Q: What does PBEsol give for Hf3NbAl12 (space group Im-3m, cubic) (keeping the Ti3NbAl12 lattice)?
A: The electronic density of states near the Fermi level (within about 0.4 eV) is 0.472 states/eV per atom.

Q: What does TASK give for hexagonal Laves phase Mn2Co3Ge?
A: The electronic density of states near the Fermi level (within about 0.4 eV) is 0.575 states/eV per atom, the spin polarisation near the Fermi level is -50.83 % and the max. atomic spin moment m_s is 4.023 Bohr magnetons.